Calculated properties

At the PBEsol level, NaBC (11-20) (P6_3/mmc, #194) (film thickness 5.6 Å) shows a calculated smallest direct gap of 0.995 eV. According to HSE06, La2Ni3Ge (P-6m2) has a calculated band gap of 0.0 eV. According to PBEsol, Bi substituting for Pt in L12 Pt3In (Pm-3m) (4.17% Bi) has a density of states within about 0.4 eV of the Fermi level of 0.505 states/eV per atom. According to LDA, the Ag_Zn defect in Sn4ZnRh2 (R-3m, #166) (on 1 of 4 sublattice sites) has a density of states within about 0.4 eV of the Fermi level of 0.434 states/eV per atom. At the PBEsol level, BiInAg (Immm, #71) shows a formation energy of 0.0 eV per atom. At the rMS-RPBEl level, a neutral Ga-on-Al antisite (site 2 of 2) in Ir5GaAl4 (P4/mmm) (40-atom cell, from the pure elements) (remark: doubtful: it includes the strain energy of another functional's geometry) shows a formation energy of 1.2 eV. According to rMS-RPBEl, Pt6CaB2 (P-31m, #162) has a density of states within about 0.4 eV of the Fermi level of 0.295 states/eV per atom. At the MACE-MPA-0 (machine-learned potential) level, PbZnSe2 (P4/mmm, #123) shows a bulk modulus of 54 GPa.